Simulation summary

TASK on r2SCAN geometries run on heavily doped InGaZnO₄ (R3m) in which 3.1×10²¹ bromine atoms per cm³ replace 6.25% of the oxygen atoms, Ga and Zn in separate layers, periodic neutral dopants, site beside 1 Ga and 3 Zn, undoped r2SCAN lattice, site symmetry 3m, no SOC (remark: not checked against measurements; the structure may be peculiar to so small a cell) finished: number of free electrons per dopant = 1
r2SCAN run on AlP (F-43m) with Si on 3.12% of the Al sites (7.6×10²⁰ cm⁻³), periodic array of neutral dopants, at the undoped r2SCAN lattice, no spin-orbit coupling (remark: not checked against measurements) finished: number of free electrons per dopant = 1
TASK on r2SCAN geometries run on α-Ga₂O₃ (R-3c) with Cl at 4.17% of the O positions and a dopant density of 2.6 × 10²¹ /cm³, periodic neutral impurities, r2SCAN lattice of the undoped host, spin-orbit coupling neglected (remark: not checked against measurements) finished: number of free electrons per dopant = 1
TASK on r2SCAN geometries run on F-43m ZnSe containing 3.4×10²⁰ cm⁻³ of I_Se defects (1.56% of Se sites), periodic neutral impurities, r2SCAN lattice of the undoped host, spin-orbit coupling neglected (remark: not checked against measurements) finished: number of free electrons per dopant = 1